Calculated properties

Mg2MnWO6 (space group R3) / r2SCAN+U / field gradient Vzz (Mn): 3.60 ×10²¹ V/m² / field gradient's asymmetry (Mn): 0.00 / quadrupole coupling size (Mn): 28.8 MHz / highest NQR line (Mn): 8.63 MHz / field gradient Vzz (W): 7.44 ×10²¹ V/m² / field gradient's asymmetry (W): 0.00
Ba2Cu2VF12 (space group P-1, triclinic) / r2SCAN+U / field gradient Vzz (Ba): -4.86 ×10²¹ V/m² / field gradient's asymmetry (Ba): 0.52 / quadrupole coupling size (Ba): 27.7 MHz / highest NQR line (Ba): 14.5 MHz / field gradient Vzz (Cu): 20.4 ×10²¹ V/m² / field gradient's asymmetry (Cu): 0.90
RbIn4Br5 (space group I4/m) / r2SCAN+rVV10 / field gradient Vzz (Rb): -1.50 ×10²¹ V/m² / field gradient's asymmetry (Rb): 0.00 / quadrupole coupling size (Rb): 4.84 MHz / highest NQR line (Rb): 2.42 MHz / field gradient Vzz (In): -0.93 ×10²¹ V/m² / field gradient's asymmetry (In): 0.21
KNiIrBr6 (space group P312) / r2SCAN+U+rVV10 / field gradient Vzz (K): -1.47 ×10²¹ V/m² / field gradient's asymmetry (K): 0.00 / quadrupole coupling size (K): 2.14 MHz / highest NQR line (K): 1.07 MHz / field gradient Vzz (Ni): 0.60 ×10²¹ V/m² / field gradient's asymmetry (Ni): 0.00
Ba4RhAu (space group P2_1/c, monoclinic) / r²SCAN / field gradient Vzz (Rh): 1.96 ×10²¹ V/m² / field gradient's asymmetry (Rh): 0.60
BaMg2MnH8 (space group P-3m1, trigonal) / r²SCAN / field gradient Vzz (Ba): -1.56 ×10²¹ V/m² / field gradient's asymmetry (Ba): 0.00 / quadrupole coupling size (Ba): 8.91 MHz / highest NQR line (Ba): 4.46 MHz / field gradient Vzz (Mg): -0.60 ×10²¹ V/m² / field gradient's asymmetry (Mg): 0.00
LaMg2PtAu (space group I4mm, tetragonal) / r²SCAN / field gradient Vzz (La): 7.22 ×10²¹ V/m² / field gradient's asymmetry (La): 0.00 / quadrupole coupling size (La): 36.0 MHz / highest NQR line (La): 7.71 MHz / field gradient Vzz (Mg): 0.54 ×10²¹ V/m² / field gradient's asymmetry (Mg): 0.65
Y12Co5In (space group Immm) / r²SCAN / field gradient Vzz (In): 4.60 ×10²¹ V/m² / field gradient's asymmetry (In): 0.74 / quadrupole coupling size (In): 85.9 MHz / highest NQR line (In): 13.7 MHz
Bi2GeO5 (space group Cm, monoclinic) / r²SCAN / field gradient Vzz (Bi): -42.8 ×10²¹ V/m² / field gradient's asymmetry (Bi): 0.58 / quadrupole coupling size (Bi): 436 MHz / highest NQR line (Bi): 70.7 MHz / field gradient Vzz (Ge): 7.20 ×10²¹ V/m² / field gradient's asymmetry (Ge): 0.39
Nb2VB6 (space group P6/mmm, hexagonal) / r²SCAN / field gradient Vzz (Nb): 5.05 ×10²¹ V/m² / field gradient's asymmetry (Nb): 0.00 / quadrupole coupling size (Nb): 39.1 MHz / highest NQR line (Nb): 6.51 MHz / field gradient Vzz (V): 1.39 ×10²¹ V/m² / field gradient's asymmetry (V): 0.00
InSn (space group Cmmm) / r²SCAN / field gradient Vzz (In): 6.73 ×10²¹ V/m² / field gradient's asymmetry (In): 0.02 / quadrupole coupling size (In): 126 MHz / highest NQR line (In): 20.9 MHz / field gradient Vzz (Sn): 5.51 ×10²¹ V/m² / field gradient's asymmetry (Sn): 0.27
SrCaAg4 (space group Imm2) / r²SCAN / field gradient Vzz (Sr): 0.44 ×10²¹ V/m² / field gradient's asymmetry (Sr): 0.64 / quadrupole coupling size (Sr): 3.22 MHz / highest NQR line (Sr): 0.518 MHz / field gradient Vzz (Ca): -0.18 ×10²¹ V/m² / field gradient's asymmetry (Ca): 0.14
Y2Rh3PdGe4 (space group P-4m2, tetragonal) / r²SCAN / field gradient Vzz (Y): 3.21 ×10²¹ V/m² / field gradient's asymmetry (Y): 0.18 / field gradient Vzz (Pd): 2.08 ×10²¹ V/m² / field gradient's asymmetry (Pd): 0.00 / quadrupole coupling size (Pd): 33.1 MHz / highest NQR line (Pd): 9.94 MHz
Ca4GaAl3 (space group Pmm2) / r²SCAN / field gradient Vzz (Ga): 7.34 ×10²¹ V/m² / field gradient's asymmetry (Ga): 0.04 / quadrupole coupling size (Ga): 30.4 MHz / highest NQR line (Ga): 15.2 MHz
Mg5HfRh6 (space group Cmmm) / r²SCAN / field gradient Vzz (Hf): -0.77 ×10²¹ V/m² / field gradient's asymmetry (Hf): 0.53 / quadrupole coupling size (Hf): 62.6 MHz / highest NQR line (Hf): 13.0 MHz
Ti(PO4)F (space group C2/c, monoclinic) / r²SCAN / field gradient Vzz (F): 9.64 ×10²¹ V/m² / field gradient's asymmetry (F): 0.27
Pd8ZnAl2 (space group Immm, orthorhombic) / r²SCAN / field gradient Vzz (Zn): 1.06 ×10²¹ V/m² / field gradient's asymmetry (Zn): 0.16 / quadrupole coupling size (Zn): 3.12 MHz / highest NQR line (Zn): 0.933 MHz / field gradient Vzz (Al): 0.39 ×10²¹ V/m² / field gradient's asymmetry (Al): 0.68
MgRhIrO6 (space group P-31c, trigonal) / r²SCAN / field gradient Vzz (O): 8.70 ×10²¹ V/m² / field gradient's asymmetry (O): 0.08 / quadrupole coupling size (O): 5.39 MHz / highest NQR line (O): 1.61 MHz
Mn2Pd5As (space group Pbam) / r²SCAN / field gradient Vzz (Mn): 1.40 ×10²¹ V/m² / field gradient's asymmetry (Mn): 0.89 / quadrupole coupling size (Mn): 11.2 MHz / highest NQR line (Mn): 3.00 MHz / field gradient Vzz (As): 4.86 ×10²¹ V/m² / field gradient's asymmetry (As): 0.04
CsRbZrF6 (space group P-31c, trigonal) / r²SCAN / field gradient Vzz (Cs): 6.36 ×10²¹ V/m² / field gradient's asymmetry (Cs): 0.00 / quadrupole coupling size (Cs): 0.527 MHz / highest NQR line (Cs): 0.113 MHz / field gradient Vzz (Rb): 4.22 ×10²¹ V/m² / field gradient's asymmetry (Rb): 0.00
CsBe2TiF8 (space group P-1) / r2SCAN+U / field gradient Vzz (Cs): 10.0 ×10²¹ V/m² / field gradient's asymmetry (Cs): 0.06 / quadrupole coupling size (Cs): 0.833 MHz / highest NQR line (Cs): 0.178 MHz / field gradient Vzz (Be): -0.39 ×10²¹ V/m² / field gradient's asymmetry (Be): 0.21
KTlUI6 (space group P-31c) / r2SCAN+U / field gradient Vzz (K): -0.33 ×10²¹ V/m² / field gradient's asymmetry (K): 0.90 / quadrupole coupling size (K): 0.488 MHz / highest NQR line (K): 0.275 MHz / field gradient Vzz (Tl): 3.36 ×10²¹ V/m² / field gradient's asymmetry (Tl): 0.17
VCoNi2 (space group Amm2, orthorhombic) / r²SCAN / field gradient Vzz (Co): 3.15 ×10²¹ V/m² / field gradient's asymmetry (Co): 0.47 / quadrupole coupling size (Co): 32.0 MHz / highest NQR line (Co): 6.69 MHz
Hf2Rh4Pt2B (space group I4/mmm) / r²SCAN / field gradient Vzz (B): 0.16 ×10²¹ V/m² / field gradient's asymmetry (B): 0.00 / quadrupole coupling size (B): 0.152 MHz / highest NQR line (B): 0.076 MHz
ScMgCo4 (space group F-43m) / r²SCAN / field gradient Vzz (Sc): 0.00 ×10²¹ V/m² / field gradient Vzz (Mg): 0.00 ×10²¹ V/m² / field gradient Vzz (Co): -3.19 ×10²¹ V/m² / field gradient's asymmetry (Co): 0.00 / quadrupole coupling size (Co): 32.4 MHz / highest NQR line (Co): 6.94 MHz
Ac2Ta2O7Cl2 (space group C2/m, monoclinic) / r²SCAN / field gradient Vzz (Ac): -7.30 ×10²¹ V/m² / field gradient's asymmetry (Ac): 0.94 / field gradient Vzz (Ta): 20.3 ×10²¹ V/m² / field gradient's asymmetry (Ta): 0.69 / quadrupole coupling size (Ta): 1553 MHz / highest NQR line (Ta): 316 MHz
C18H3BF12 (space group Aea2, orthorhombic) / r2SCAN+rVV10 / field gradient Vzz (B): 4.20 ×10²¹ V/m² / field gradient's asymmetry (B): 0.03 / quadrupole coupling size (B): 4.12 MHz / highest NQR line (B): 2.06 MHz
Sr4Nb2O9 (space group P6_3/m, hexagonal) / r²SCAN / field gradient Vzz (Nb): 8.34 ×10²¹ V/m² / field gradient's asymmetry (Nb): 0.00 / quadrupole coupling size (Nb): 64.6 MHz / highest NQR line (Nb): 10.8 MHz
NiMnPdS4 (space group Imma, orthorhombic) / r²SCAN / field gradient Vzz (Ni): 1.84 ×10²¹ V/m² / field gradient's asymmetry (Ni): 0.47 / quadrupole coupling size (Ni): 7.21 MHz / highest NQR line (Ni): 3.74 MHz / field gradient Vzz (Mn): -2.14 ×10²¹ V/m² / field gradient's asymmetry (Mn): 0.05
ZnGaSnSb3 (space group Imm2, orthorhombic) / r2SCAN+rVV10 / field gradient Vzz (Zn): -1.80 ×10²¹ V/m² / field gradient's asymmetry (Zn): 0.33 / quadrupole coupling size (Zn): 5.32 MHz / highest NQR line (Zn): 1.56 MHz / field gradient Vzz (Ga): -4.87 ×10²¹ V/m² / field gradient's asymmetry (Ga): 0.46
NiAu3Sn6 (space group P2_1/c, monoclinic) / r²SCAN / field gradient Vzz (Ni): -1.73 ×10²¹ V/m² / field gradient's asymmetry (Ni): 0.80 / quadrupole coupling size (Ni): 6.76 MHz / highest NQR line (Ni): 3.72 MHz
CrFe2Pd9 (space group P4/mmm, tetragonal) / r²SCAN / field gradient Vzz (Cr): -1.24 ×10²¹ V/m² / field gradient's asymmetry (Cr): 0.00 / quadrupole coupling size (Cr): 4.50 MHz / highest NQR line (Cr): 2.25 MHz / field gradient Vzz (Fe): -1.18 ×10²¹ V/m² / field gradient's asymmetry (Fe): 0.00